Calculated properties

At the r2SCAN meta-GGA level, BaSrGaSi in Amm2 shows a reflectance (450 nm) of 39 %, a reflectance (550 nm) of 41 %, a reflectance (633 nm) of 43 % and a reflectance (650 nm) of 43 %.
At the r2SCAN meta-GGA level, hafnium zirconium nitride (HfZr3N2) in P-3m1 shows a resistivity times mean free path along worst axis of 18.3 ×10⁻¹⁶ Ω m² and a spin polarisation of current of 5 %.
At the r2SCAN meta-GGA level, Am3Si2B6O16 in P-1 shows a calculated least direct gap of 0.88 eV and a calculated band gap with spin-orbit coupling of 0.36 eV.
According to r2SCAN+rVV10, Li2PbGeBr6 in R3 has an energy of formation of -1.15 eV per atom.
At the HSE06 hybrid DFT level, BaTiOF4 in Pbcm shows a calculated band gap of 5.19 eV.
According to r2SCAN+rVV10, PdTe2O5 in C2/c has a volume of 14.6 Å³ per atom.
At the r2SCAN meta-GGA level, HfTaFeCo in F-43m shows an absorption of a small sphere in water (400 to 700 nm) of 11 μm²/μm³ and an absorption of a small sphere in water (700 to 1350 nm) of 6.1 μm²/μm³.
At the r2SCAN meta-GGA level, ZrNi2Cu in Pmmn shows a unscreened plasma energy of free electrons of 4.24 eV, a least unscreened plasma energy over polarisations of 3.02 eV, a lowest plasmon of 14.73 eV, a sunlight absorbed by an opaque piece of 42 %, a daylight through a 10 nm film of 19 % and a width of hyperbolic range of 0.00 eV.
At the r2SCAN meta-GGA level, CrNi9Al2 intermetallic in P4/mmm shows a reflectance (450 nm) of 63 %, a reflectance (550 nm) of 67 %, a reflectance (633 nm) of 69 % and a reflectance (650 nm) of 70 %.
At the r2SCAN+rVV10 level, strontium silver arsenide (Sr2AgAs) in Fm-3m shows a gap slope with pressure of -19.8 meV/GPa, a calculated gap slope with log volume of 0.85 eV, a calculated least direct gap slope with log volume of -1.76 eV and a hydrostatic bulk modulus of 43.2 GPa.
At the r2SCAN+rVV10 level, C10H7Br2NO3S in P-1 shows an energy above hull of 297 meV/atom, a cohesive energy of 4.90 eV/atom and a density of 2.15 g/cm³.
At the r2SCAN+rVV10 level, cesium palladium arsenide (Cs2PdAs) in Cmcm shows a site moments (Pd) of 0.17 μB and a site moments (As) of 0.13 μB.
At the r2SCAN meta-GGA level, Sr2Pt4ZnAl3 intermetallic in P-4m2 shows a wavelength (dip in reflectance) of 700 nm and a reflectance (dip in reflectance) of 63 %.
At the r2SCAN+U level, KCrF3 (potassium chromium trifluoride) in P4/mmm shows a gap slope with pressure of -36.1 meV/GPa, a calculated gap slope with log volume of 2.39 eV, a calculated least direct gap slope with log volume of 2.23 eV, a log moment slope with log volume of 0.11 and a hydrostatic bulk modulus of 66.3 GPa.
At the r2SCAN meta-GGA level, Mn2FeSn intermetallic in Imm2 shows a nearest neighbours (Mn–Fe) of 2.72 Å, a nearest neighbours (Mn–Mn) of 2.72 Å and a nearest neighbours (Mn–Sn) of 2.75 Å.
According to HSE06 hybrid DFT, vanadium technetium selenide (VTcSe4) in Cm has a calculated band gap of 0.10 eV.
At the r2SCAN+rVV10 level, C5H7ClN2NiO4 in Pna21 shows an elastic constant (C44) of 28.6 GPa, an elastic constant (C55) of 10.5 GPa and an elastic constant (C66) of 8.9 GPa.
According to r2SCAN meta-GGA, scandium indium oxide (ScInO3) in Pnma has an electron density of states mass of 0.44 m_e, an effective density of conduction states at 300 K of 7.4e+18 per cm³, a distance to the next conduction band of 1.10 eV, a hole mass of 1.8 m_e, a hole density of states mass of 2.1 m_e and an effective density of valence states at 300 K of 7.6e+19 per cm³.
At the HSE06 hybrid DFT level, AlThSbO6 in P312 shows a calculated least direct gap of 5.92 eV, a calculated band gap with spin-orbit coupling of 5.60 eV and a calculated least direct gap with spin-orbit coupling of 5.80 eV.
According to r2SCAN+rVV10, potassium silver tin bromide (KAgSn2Br6) in P1 has an electron density of states mass of 1.5 m_e, an effective density of conduction states at 300 K of 4.7e+19 per cm³, a distance to the next conduction band of 0.10 eV, a hole mass of 1.4 m_e, a hole density of states mass of 2.2 m_e and an effective density of valence states at 300 K of 8.4e+19 per cm³.
According to r2SCAN meta-GGA, Mg8CuIn2 intermetallic in Immm has a nearest neighbours (Mg–Cu) of 2.58 Å, a nearest neighbours (Mg–In) of 3.00 Å and a nearest neighbours (Mg–Mg) of 3.06 Å.
According to r2SCAN+rVV10, cesium thallium titanium selenide (CsTlTiSe3) in C2/m has a field gradient Vzz (Ti) of 4.38 ×10²¹ V/m², a field gradient's asymmetry (Ti) of 0.22, a quadrupole coupling size (Ti) of 26.1 MHz and a highest NQR line (Ti) of 5.57 MHz.
At the r2SCAN meta-GGA level, CaAg3Pd4O12 in Im-3 shows a shear modulus of 55.4 GPa, a Young's modulus of 152 GPa, a Poisson ratio of 0.37, a density of 7.26 g/cm³, a hydrostatic bulk modulus of 195 GPa and a universal anisotropy index of 0.12.
At the r2SCAN+rVV10 level, Y6BiAs3Se2 in C2/m shows an elastic constant (C46) of -9.0 GPa.